Eu3Co6Al2 (space group #229); PBE+U; largest spin moment on one atom 6.800 μB
In5GaSb6 (space group #12), P = 2 GPa; PBE (remark: doubtful); density of states within about 0.4 eV of the Fermi level 0.531 states/eV per atom